PET-OMat-S (machine-learned potential) gives Ba₂BiTaO₆ (R3̄) (-2.4% strain along the [112̄0] axis, no transverse cell relaxation) (remark: doubtful: the cells may differ in a second way, such as a distortion that only some of them made, so their differences needn't come from the stated change) an elastic strain energy of 3.497 meV atom⁻¹ and a stress along the uniaxial loading direction (positive for tension) of -3.668 GPa.
r2SCAN+D3(BJ) gives C₂₀H₈Cl₄N₂ (P2₁/c) (external pressure of 2 GPa) (remark: without LO-TO splitting) a highest phonon wavenumber at q = 0 (without LO–TO splitting) of 3248 cm-1.
TASK gives vacancy-ordered double perovskite Rb₂SeBr₆ (Fm3̄m) (external pressure of 8 GPa) an orientationally averaged effective hole mass (harmonic average) of 1.053 m_e.
DFT-r2SCAN gives BaVAs2O8 (C2/m) (-0.5% biaxial strain in the (001) plane) a unit-cell edge length a of 8.168 Å, a b-axis length of 5.417 Å, a c-axis length of 7.802 Å, a density of 4.503 g cm⁻³, an average nearest-neighbor distance of 1.794 Å and a minimum first-shell coordination distance d_min of V of 1.864 Å.